Computed values

With r2SCAN meta-GGA, we obtain for the recoil ejection of F from the surface of reconstructed OH-terminated amorphous InGaZnO4 after addition of HF at 0.9 per nm² (kick along the outward normal to the F atom, which has 1 F-Ga bond to the surface and lies 0.22 Å below the highest atom, 1.16 nm² cell at 0 K) (remark: a learned potential made the glass) a length of its F-Ga bond to the surface (before the kick) of 1.86 Å, a Bader charge of the kicked F (before the kick) of -0.79 e and a mean Bader charge of the Ga bonded to it (before the kick) of 1.96 e.